First-principles data

RuCl2(CO)3* + Si* -> RuCl(CO)3* + SiCl* on Ru (0001) by RPBE//rev-vdW-DF2 (remark: only an estimate, as no saddle converged; further bonds break past the saddle) → energy barrier measured from the isolated adsorbed reactants 0.65 eV
reaction MoCp2* + H* → Mo(Cp)* + CpH* on Mo(321) by optB88-vdW//rev-vdW-DF2 (remark: the same calculation in rev-vdW-DF2 missed its lab check; the saddle is only one stage's, and another may be higher; the barrier may be far too high, as the path may not begin at the reactant's lowest pose; DFT didn't follow the whole path; the saddle is mainly another motion than the bond's breaking) → energy barrier measured from the isolated adsorbed reactants 1.39 eV
the reaction CNC(CH3)NCHO* + O* → CNC(CH3)NCO* + OH* on Ir(111) by optB88-vdW//rev-vdW-DF2 (remark: the same calculation in rev-vdW-DF2 missed its lab check) → energy barrier measured from the isolated adsorbed reactants 2.23 eV
H2O2* + Cl* -> OOH* + HCl* on Rh (111) by rev-vdW-DF2 (remark: this method missed its lab check; only an estimate, as no saddle converged; the top lies below the separated reactants or products) → energy barrier measured from the isolated adsorbed reactants 1.20 eV